Simulation summary

aqueous [TeF4(H2O)] (distorted square pyramidal, singlet) was studied in ωB97M-V/SMD//B3LYP-D4 with no outer waters, where its minimum tellurium–fluorine Wiberg bond index equals 0.49, its Te–F Wiberg bond index (highest value) equals 0.59 and its Wiberg bond index between tellurium and the aqua ligand equals 0.25.